DFT results

Q: What does PBEsol ΔSCF on r2SCAN+rVV10 geometries give for a surface O atom (bonded to Si, and to Hf of the adsorbate; 0.3 Å below the adsorbate-free surface's top heavy atom) beside reacted Hf(OEt)4 (turned into C8H21HfO4 (with H from the slab, on O)) on SiO2(101) (α-cristobalite, single SiOH: 4.9 nm⁻²) (coverage 0.61 per nm²) (remark: its lab check passed, but had no case like this; other products may be lower)?
A: The O 1s core ionization energy (relative to the vacuum level of the surface with no adsorbate, calibrated using one experimental peak) is 535.99 eV and the O 1s BE shift from the substrate signal is -1.95 eV.